Ca-doped antipolar orthorhombic Pbca ZrO2 with 3.12% Ca on the cation sites and 1.56% charge-compensating O vacancies on the O sites, fully relaxed Zr31CaO63 supercell, one special quasi-random structure | GGA-PBEsol (remark: not checked against measurements) | shortest edge of the pseudocubic cell: 5.026 Å | middle edge of the pseudocubic cell: 5.093 Å | longest edge of the pseudocubic cell: 5.252 Å
monoclinic (P21/c) HfO2 with Gd on 12.5% of the cation sites and compensating vacancies on 3.12% of the O sites, clamped to the polar phase's (001) plane at -2% biaxial strain, in its own lowest orientation, one quasi-random Hf28Gd4O62 cell | GGA-PBEsol (remark: not checked against measurements) | shortest edge of the pseudocubic cell: 4.962 Å | middle edge of the pseudocubic cell: 5.145 Å | longest edge of the pseudocubic cell: 5.391 Å
O-deficient, Zn-doped monoclinic Hf0.5Zr0.5O2 (P21/c), 6.25% of cation sites holding Zn and 3.12% of O sites empty for charge neutrality, fully relaxed Hf15Zr15Zn2O62 supercell, one special quasi-random structure | HSE (remark: not checked against measurements) | shortest edge of the pseudocubic cell: 5.146 Å | middle edge of the pseudocubic cell: 5.171 Å | longest edge of the pseudocubic cell: 5.309 Å
(Lu, Ta) co-doped monoclinic HfO2 (P21/c) with 6.25% Lu and 6.25% Ta on the cation sites, fully relaxed Hf28Lu2Ta2O64 supercell, one special quasi-random structure | LDA (remark: not checked against measurements) | shortest edge of the pseudocubic cell: 5.051 Å | middle edge of the pseudocubic cell: 5.146 Å | longest edge of the pseudocubic cell: 5.214 Å
antipolar orthorhombic (Pbca) HfO2 with Al on 6.25% of the cation sites and compensating vacancies on 1.56% of the O sites, clamped to the polar phase's (001) plane at +3% biaxial strain, in its own lowest orientation, one quasi-random Hf30Al2O63 cell | r²SCAN (remark: not checked against measurements) | shortest edge of the pseudocubic cell: 4.879 Å | middle edge of the pseudocubic cell: 5.161 Å | longest edge of the pseudocubic cell: 5.401 Å
tetragonal (P42/nmc) ZrO2 with Ga on 6.25% of the cation sites and compensating vacancies on 1.56% of the O sites, clamped to the polar phase's (111) plane at +3% biaxial strain, in its own lowest orientation, one quasi-random Zr30Ga2O63 cell | GGA-PBEsol (remark: not checked against measurements; the tetragonal cell is distorted, and is tetragonal only on average) | shortest edge of the pseudocubic cell: 5.109 Å | middle edge of the pseudocubic cell: 5.118 Å | longest edge of the pseudocubic cell: 5.243 Å
monoclinic (P21/c) ZrO2 with Gd on 18.8% of the cation sites and compensating vacancies on 4.69% of the O sites, stress-free, one quasi-random Zr26Gd6O61 cell | r²SCAN (remark: not checked against measurements) | shortest edge of the pseudocubic cell: 5.234 Å | middle edge of the pseudocubic cell: 5.257 Å | longest edge of the pseudocubic cell: 5.374 Å
ZrO2 in the monoclinic P21/c phase, coherent with the (111) plane of the polar phase at +1% biaxial strain, in its own most stable orientation | LDA (remark: not checked against measurements) | shortest edge of the pseudocubic cell: 4.902 Å | middle edge of the pseudocubic cell: 5.041 Å | longest edge of the pseudocubic cell: 5.276 Å
(La, Nb) co-doped monoclinic ZrO2 (P21/c) with 6.25% La and 6.25% Nb on the cation sites, on a (001) polar-phase template at -2% epitaxial strain, in its own energetically favored orientation, one Zr28La2Nb2O64 quasirandom configuration | LDA (remark: not checked against measurements) | shortest edge of the pseudocubic cell: 4.951 Å | middle edge of the pseudocubic cell: 5.126 Å | longest edge of the pseudocubic cell: 5.328 Å
baddeleyite-type (P21/c) HfO2 with 3.12% of O sites left empty and no charge compensation of the vacancies, pseudomorphic to the polar phase's (001) plane biaxially strained by 0%, adopting its own minimum-energy orientation, Hf32O62 cell | GGA-PBEsol (remark: not checked against measurements) | shortest edge of the pseudocubic cell: 5.014 Å | middle edge of the pseudocubic cell: 5.227 Å | longest edge of the pseudocubic cell: 5.245 Å
m-phase ZrO2 (P21/c) with a cerium content of 6.25% of all cations, on a (001) polar-phase template at -2% epitaxial strain, in its own energetically favored orientation, one Zr30Ce2O64 quasirandom configuration | r²SCAN+rVV10 (remark: not checked against measurements) | shortest edge of the pseudocubic cell: 4.986 Å | middle edge of the pseudocubic cell: 5.183 Å | longest edge of the pseudocubic cell: 5.385 Å
tetragonal (P42/nmc) HfO2 with Ce on 12.5% of the cation sites, stress-free, one quasi-random Hf28Ce4O64 cell | HSE (remark: not checked against measurements; the tetragonal cell is distorted, and is tetragonal only on average) | shortest edge of the pseudocubic cell: 5.138 Å | middle edge of the pseudocubic cell: 5.144 Å | longest edge of the pseudocubic cell: 5.171 Å
Mo-doped t-ZrO2 (P42/nmc) with 12.5% of cation sites substituted and 6.25% of cation sites vacant for charge compensation, fully relaxed Zr26Mo4O64 supercell, one special quasi-random structure | r²SCAN (remark: not checked against measurements; the tetragonal cell is distorted, and is tetragonal only on average) | shortest edge of the pseudocubic cell: 5.110 Å | middle edge of the pseudocubic cell: 5.115 Å | longest edge of the pseudocubic cell: 5.215 Å
t-phase HfO2 (P42/nmc) with 6.25% Fe (cation-site basis) and 1.56% compensating O vacancies (O-site basis), fully relaxed Hf30Fe2O63 supercell, one special quasi-random structure | GGA-PBEsol (remark: not checked against measurements; the tetragonal cell is distorted, and is tetragonal only on average) | shortest edge of the pseudocubic cell: 5.054 Å | middle edge of the pseudocubic cell: 5.072 Å | longest edge of the pseudocubic cell: 5.161 Å
(Sr, Mo)-codoped t-ZrO2 (P42/nmc) with dopants on 3.12% and 3.12% of cation sites, respectively, fully relaxed Zr30SrMoO64 supercell, one special quasi-random structure | r²SCAN+rVV10 (remark: not checked against measurements) | shortest edge of the pseudocubic cell: 5.097 Å | middle edge of the pseudocubic cell: 5.109 Å | longest edge of the pseudocubic cell: 5.216 Å
O-deficient, Nd-doped monoclinic Hf0.5Zr0.5O2 (P21/c), 18.8% of cation sites holding Nd and 4.69% of O sites empty for charge neutrality, fully relaxed Hf13Zr13Nd6O61 supercell, one special quasi-random structure | r²SCAN+rVV10 (remark: not checked against measurements; a more distorted form of the stress-free monoclinic phase is lower) | shortest edge of the pseudocubic cell: 5.225 Å | middle edge of the pseudocubic cell: 5.235 Å | longest edge of the pseudocubic cell: 5.362 Å
tetragonal (P42/nmc) HfO2 with Ce on 6.25% of the cation sites, clamped to the polar phase's (111) plane at 0% biaxial strain, in its own lowest orientation, one quasi-random Hf30Ce2O64 cell | r²SCAN+rVV10 (remark: not checked against measurements) | shortest edge of the pseudocubic cell: 5.068 Å | middle edge of the pseudocubic cell: 5.073 Å | longest edge of the pseudocubic cell: 5.203 Å
Ba-doped antipolar orthorhombic Pbca HfO2 with 3.12% Ba on the cation sites and 1.56% charge-compensating O vacancies on the O sites, on a (001) polar-phase template at +3% epitaxial strain, in its own energetically favored orientation, one Hf31BaO63 quasirandom configuration | GGA-PBEsol (remark: not checked against measurements) | shortest edge of the pseudocubic cell: 4.889 Å | middle edge of the pseudocubic cell: 5.171 Å | longest edge of the pseudocubic cell: 5.406 Å
t-phase Hf0.5Zr0.5O2 (P42/nmc) with 3.12% Mn (cation-site basis) and 1.56% compensating O vacancies (O-site basis), fully relaxed Zr16Hf15MnO63 supercell, one special quasi-random structure | LDA (remark: not checked against measurements) | shortest edge of the pseudocubic cell: 5.019 Å | middle edge of the pseudocubic cell: 5.019 Å | longest edge of the pseudocubic cell: 5.096 Å
polar orthorhombic (Pca21) HfO2 with Si on 6.25% of the cation sites, clamped to the polar phase's (111) plane at 0% biaxial strain, in its own lowest orientation, one quasi-random Hf30Si2O64 cell | r²SCAN (remark: not checked against measurements) | shortest edge of the pseudocubic cell: 4.991 Å | middle edge of the pseudocubic cell: 5.025 Å | longest edge of the pseudocubic cell: 5.309 Å
Pbcn-phase HfO2 supercell with substitutional doping of 3.12 Nb per 100 cations and 1.56 N per 100 anions, fully relaxed Hf31NbO63N supercell, one special quasi-random structure | LDA (remark: not checked against measurements) | shortest edge of the pseudocubic cell: 4.878 Å | middle edge of the pseudocubic cell: 5.144 Å | longest edge of the pseudocubic cell: 5.647 Å
monoclinic (P21/c) Hf0.75Zr0.25O2 with La on 6.25% of the cation sites and compensating vacancies on 1.56% of the O sites, stress-free, one quasi-random Hf23Zr7La2O63 cell | GGA-PBEsol (remark: not checked against measurements) | shortest edge of the pseudocubic cell: 5.127 Å | middle edge of the pseudocubic cell: 5.225 Å | longest edge of the pseudocubic cell: 5.290 Å
Dy-doped antipolar orthorhombic Pbca HfO2 with 12.5% Dy on the cation sites and 3.12% charge-compensating O vacancies on the O sites, fully relaxed Hf28Dy4O62 supercell, one special quasi-random structure | r²SCAN (remark: not checked against measurements) | shortest edge of the pseudocubic cell: 5.058 Å | middle edge of the pseudocubic cell: 5.126 Å | longest edge of the pseudocubic cell: 5.258 Å
tetragonal (P42/nmc) ZrO2 with Gd on 6.25% of the cation sites and compensating vacancies on 1.56% of the O sites, clamped to the polar phase's (111) plane at -2% biaxial strain, in its own lowest orientation, one quasi-random Zr30Gd2O63 cell | r²SCAN (remark: not checked against measurements) | shortest edge of the pseudocubic cell: 5.102 Å | middle edge of the pseudocubic cell: 5.115 Å | longest edge of the pseudocubic cell: 5.237 Å
Y-doped antipolar orthorhombic Pbca Hf0.5Zr0.5O2 with 6.25% Y on the cation sites and 1.56% charge-compensating O vacancies on the O sites, on a (001) polar-phase template at -2% epitaxial strain, in its own energetically favored orientation, one Hf15Zr15Y2O63 quasirandom configuration | r²SCAN (remark: not checked against measurements) | shortest edge of the pseudocubic cell: 4.965 Å | middle edge of the pseudocubic cell: 5.172 Å | longest edge of the pseudocubic cell: 5.274 Å
O-deficient, La-doped monoclinic HfO2 (P21/c), 6.25% of cation sites holding La and 1.56% of O sites empty for charge neutrality, on a (111) polar-phase template at +2% epitaxial strain, in its own energetically favored orientation, one Hf30La2O63 quasirandom configuration | GGA-PBEsol (remark: not checked against measurements) | shortest edge of the pseudocubic cell: 4.968 Å | middle edge of the pseudocubic cell: 5.132 Å | longest edge of the pseudocubic cell: 5.323 Å
monoclinic (P21/c) ZrO2 with Ca on 3.12% of the cation sites and compensating vacancies on 1.56% of the O sites, clamped to the polar phase's (111) plane at +2% biaxial strain, in its own lowest orientation, one quasi-random Zr31CaO63 cell | LDA (remark: not checked against measurements) | shortest edge of the pseudocubic cell: 4.933 Å | middle edge of the pseudocubic cell: 5.081 Å | longest edge of the pseudocubic cell: 5.304 Å
antipolar Pbca Hf0.5Zr0.5O2 co-doped with 12.5% La and 6.25% Ti on the cation sublattice and charge-compensated by 3.12% vacancies on the O sublattice, fully relaxed Hf13Zr13La4Ti2O62 supercell, one special quasi-random structure | GGA-PBEsol (remark: not checked against measurements) | shortest edge of the pseudocubic cell: 5.069 Å | middle edge of the pseudocubic cell: 5.145 Å | longest edge of the pseudocubic cell: 5.267 Å
polar orthorhombic (Pca21) HfO2 with Sc on 6.25% of the cation sites and compensating vacancies on 1.56% of the O sites, clamped to the polar phase's (001) plane at -3% biaxial strain, in its own lowest orientation, one quasi-random Hf30Sc2O63 cell | GGA-PBEsol (remark: not checked against measurements) | shortest edge of the pseudocubic cell: 4.867 Å | middle edge of the pseudocubic cell: 5.064 Å | longest edge of the pseudocubic cell: 5.282 Å
ZrO2 in the monoclinic P21/c phase with cation-site fractions of 12.5% Gd and 6.25% Ge and a compensating O-site vacancy fraction of 3.12%, fully relaxed Zr26Gd4Ge2O62 supercell, one special quasi-random structure | r²SCAN+rVV10 (remark: not checked against measurements) | shortest edge of the pseudocubic cell: 5.154 Å | middle edge of the pseudocubic cell: 5.200 Å | longest edge of the pseudocubic cell: 5.379 Å
HfO2 in the monoclinic P21/c phase with cation-site fractions of 3.12% La and 3.12% Sc and a compensating O-site vacancy fraction of 1.56%, fully relaxed Hf30LaScO63 supercell, one special quasi-random structure | HSE (remark: not checked against measurements) | shortest edge of the pseudocubic cell: 5.140 Å | middle edge of the pseudocubic cell: 5.189 Å | longest edge of the pseudocubic cell: 5.312 Å
antipolar orthorhombic (Pbca) HfO2, clamped to the polar phase's (011) plane at 0% biaxial strain, in its own lowest orientation | GGA-PBEsol (remark: not checked against measurements) | shortest edge of the pseudocubic cell: 4.991 Å | middle edge of the pseudocubic cell: 5.047 Å | longest edge of the pseudocubic cell: 5.228 Å